Calculated properties

r2SCAN ΔSCF on r2SCAN+rVV10 geometries gives a surface Ga atom (bonded to 3 O, and to Cl of the adsorbate; 0.1 Å below the adsorbate-free surface's top heavy atom; one of 4 alike) beside reacted Si2Cl6 (split into Cl4Si2 (on O) and 2 × Cl (on Ga)) on bare β-Ga2O3(010) (coverage 0.73 per nm²) (remark: its lab check passed, but had no case like this; the surface is metastable, as it has a lower form; other products may be lower) a gallium 2p3/2 core-electron binding energy shift (ΔCEBE) from the same level in the substrate of 0.32 eV, a Ga 2p3/2 CLS in the initial-state approximation, relative to the substrate peak of 0.40 eV and a ΔBE_final(Ga 2p3/2) vs. substrate peak of -0.08 eV.